First-principles data

formula & theory & remark & result \\
\hline
gas-phase reaction Zr(NH2)(NMe2)3 → Zr(NMe2)3 + NH2 & a collision-limit estimate on ωB97M-V//PBE0-D3(BJ) & not checked against measurements & log10 of an upper bound on the high-pressure rate constant in s⁻¹ (200 °C) -29.2; log10 of an upper bound on the high-pressure rate constant in s⁻¹ (300 °C) -21.1; log10 of an upper bound on the high-pressure rate constant in s⁻¹ (400 °C) -15.5 \\
gas-phase ion-pair formation e⁻ + SiMe3(iBu) → SiMe3⁻ + iBu⁺ (rearranged) + e⁻ & B2GP-PLYP-D3(BJ)//ωB97X-D3(BJ) & not checked against measurements & thermochemical threshold energy at 0 K 9.41 eV \\